formula, space group, case, theory, remark, result
"fluorinated wurtzite ZnO(10-10), with 11.9 F per nm²", -, "C atom (in CHO2; bonded to H and 2 O) of reacted HCOOH (split into CHO2 (on Zn) and H (on O)), adsorbate coverage of 0.75 per nm²", r2SCAN ΔSCF on r2SCAN+rVV10 geometries, "not checked against measurements; the surface is metastable, as it has a lower form; other products may be lower; less sure, as electrons probably drifted into a level that the hole pulls down", C 1s XPS peak shift on the binding-energy scale (zero at C bonded to H and 2 O in gas-phase HCOOH) -0.50 eV; final-state (screening) part of the C 1s shift (relative to C bonded to H and 2 O in gaseous HCOOH) -1.96 eV
IrSi (iridium monosilicide), "Pnma, #62", "(011)-oriented surface, outer planes as cut: Si2/Ir2/Ir2/Si2 at depths of 0.0/0.8/1.1/1.8 Å, axes: 5.6 × 3.3 × 6.3 Å", rev-vdW-DF2, not checked against measurements, surface energy γ 1.80 J/m^2
amorphous InGaZnO4, -, "Ga atom (bonded to 4 O; 3.96 Å from the defect) at interstitial H (charge -1; as H on metal; nearest metals In at 1.9 Å, In at 2.2 Å, Ga at 2.6 Å, Ga at 2.6 Å and Zn at 2.8 Å)", LAK on r2SCAN geometries, such values missed their lab check; a learned potential made the glass; usually not the lowest form at this charge, quadrupole interaction constant C_Q of the ⁷¹Ga nucleus 19.4 MHz
beta-trisilicon tetranitride, -, "Rhᵢ defect, total magnetic moment 1 μB for q = 0 and 0 μB for q = -1", HSE, "the carrier changes its orbital on the way; such barriers missed their lab check, and real ones can be far lower", classical electron capture barrier at charge 0 from the configuration coordinate diagram 0.21 eV; Marcus barrier for electron capture in charge state 0 0.13 eV
amorphous In-Ga-Zn oxide (In:Ga:Zn = 10:1:1), -, "O atom (bonded to 3 In at 2.05 to 2.08 Å), defect-free, quenched sample 4", r2SCAN with semicore states, such values missed their lab check; a learned potential made the glass, ¹⁷O C_Q 4.99 MHz
"H2O adsorbed on fluorinated anatase TiO2(001), with 4.7 terminal F per nm²", -, "non-dissociative adsorption, θ = 0.78 nm⁻²", r2SCAN+rVV10, the real surface's reconstruction is left out, surface distortion energy 0.80 eV; adsorbate distortion energy 0.01 eV; ΔE_int of the deformed adsorbate and slab -1.85 eV; nonlocal dispersion contribution to the adsorption energy -0.18 eV; ΔZPE_ads 0.12 eV; highest harmonic ν̃ of the adsorbate 3665 1/cm
hcp Ru(0001) / hcp Ru(0001) interface with 3.5 F atoms per nm² inserted, -, "listed in order from bottom to top, close-packed rows aligned in plane", r2SCAN + Landauer transport, this method missed its lab check on sharp joins of pure metals; an idealized interface, specific resistance 0.219 fΩ m²; R̄ 27.1 %; Landauer G/A 1.237 ×10¹⁵ S/m²
alpha-quartz silicon(IV) oxide, "P3₂21, #154", "V_Si defect, charge -3, spin 1/2, about C1 symmetry, nucleus: O with 2 Si at 1.61 to 1.62 Å, part of the defect, 3.55 Å from the atom with the most spin", PBEsol on HSE06 geometries, "HSE06, which gave the structure, may spread the hole too far", isotropic hyperfine interaction with the oxygen-17 nucleus 0.09 MHz; b(¹⁷O) in A∥ = a + 2b -0.18 MHz; e²qQ/h for ¹⁷O -5.74 MHz; N↑ − N↓ in the atom's Voronoi cell 0.000 electrons
"SiH₂(OH)-Si(GeH₃)₃/H2O etch reaction (SiGe cluster model, Si-Si bond breaking, aqueous)", -, "associative mechanism in pure water, 3 extra explicit H2O, alternative to the lowest-energy path found", r2SCAN-D4/SMD//B3LYP-D4, this method missed its lab check, "overall free-energy barrier ΔG‡ (25 °C, largest climb from the reactants or any earlier minimum) 81.2 kJ/mol"
one V atom on free-standing monolayer h-BN with a six-atom hole (one ring) whose 6 rim atoms each carry one H, -, -, rev-vdW-DF2 on r2SCAN+rVV10 geometries, not checked against measurements, activation energy for penetration of the sheet from the site where it lands 0.55 eV
hexagonal lanthanum sesquioxide, "P3̄m1, #164", "Zn_La defect, total magnetic moment 2 μB for q = +1 and 1 μB for q = 0", DD-r2SCAN, the same atoms are lower as another defect; from an extrapolated curve; such values missed their lab check, "relaxation energy in charge state +1, from the equilibrium geometry of charge state 0 1.06 eV; electron–phonon coupling strength (Huang–Rhys factor) in charge state +1, from the geometry of charge state 0 39"
amorphous In-Ga-Zn oxide (In:Ga:Zn = 2:1:2), -, "O atom (bonded to 2 In and 2 Zn; 2.89 Å from the defect) at an O vacancy holding two H (charge 0; as two H on metals; the missing O was bonded to 3 In and 1 Ga; nearest metals Ga at 1.9 Å, In at 2.3 Å, In at 2.6 Å, In at 2.6 Å and Ga at 3.3 Å)", r²SCAN, such values missed their lab check; a learned potential made the glass, ¹⁷O C_Q 1.36 MHz; asymmetry η_Q of the quadrupole coupling tensor 0.81
ordered Si₀.₅Ge₀.₅, "F4̄3m, #216", "recoiling Ge atom, PKA bonded to 4 Si, 144-atom supercell, T = 0 K, recoil about 3° off [1̄1̄1̄] and 3° from the direction to a bonded neighbor, impact parameter 0.1 Å with the Si atom 2.4 Å ahead", r2SCAN molecular dynamics, not checked against measurements, E_d (any lasting lattice damage) 11.4 eV; minimum recoil energy to create a vacancy–interstitial pair of either the recoiling atom or another atom 11.4 eV
"aqueous conversion of [TaO(OH)4(H2O)]⁻ (distorted octahedral, singlet) to [TaO(OH)4]⁻ (trigonal bipyramidal, singlet)", -, water in the balanced reaction taken as liquid, PBE0-D3(BJ)/SMD//B3LYP-D4 with no outer waters, not checked against measurements, change in standard Gibbs free energy at 25 °C -6.9 kJ/mol
rock-salt zirconium(III) nitride, "Fm3̄m, #225", Ga_Zr defect, r²SCAN, not checked against measurements, isotropic elastic dipole (positive for lattice expansion) -5.1 eV
an adlayer of atomic H on Co/Si-terminated CoSi(100), -, 1.17 nm² cell, rev-vdW-DF2, not checked against measurements; lies above a mixture of thinner and denser layers in rev-vdW-DF2, "E_f per adsorbate at 2.6 nm⁻² (average, referenced to H₂(g)) -0.21 eV; E_f per adsorbate at 5.1 nm⁻² (average, referenced to H₂(g)) -0.22 eV"